Simulation summary

| Formula | Symmetry | Case | Theory | Change in total magnetization of the cell upon insertion of one Zn atom [μ_B] |
|---|---|---|---|---|
| WCo7 | P-6m2 | interstitial Zn | r2SCAN | 7.99 |
| Ca$_{3}$Pd$_{4}$Bi$_{8}$ | Pbam, orthorhombic | interstitial zinc atom (Zn$_{i}$) | r2SCAN+rVV10 | 0.00 |